First-principles data

HfCo7 (P4/mmm, #123) by DFT (r2SCAN) => magnetic moment 1.3 μB/atom [expt.: HfCo7 (hexagonal): saturation moment per atom 0.997 μB]
Lu3O4Br (Cmcm, #63) by DFT (r2SCAN) => magnetic moment 0.0 μB/atom